InGa<sub>2</sub>P<sub>3</sub> (indium gallium phosphide) [C2/m] by r2SCAN meta-GGA (remark: without LO-TO splitting) => highest zone-center phonon frequency 463 cm⁻¹
NbCu5 [Cmmm] by DFT (PBEsol) (remark: without LO-TO splitting) => highest zone-center phonon frequency 255 cm⁻¹
CdGa<sub>4</sub>Bi<sub>4</sub>Te (cadmium gallium bismuth telluride) [R3m] by PET-OMat-S+D3(BJ) (machine-learned potential) (remark: without LO-TO splitting) => highest zone-center phonon frequency 191 cm⁻¹
intermetallic HgPdAu<sub>6</sub> [I4/mmm] by HSE06 hybrid DFT (remark: without LO-TO splitting) => highest zone-center phonon frequency 139 cm⁻¹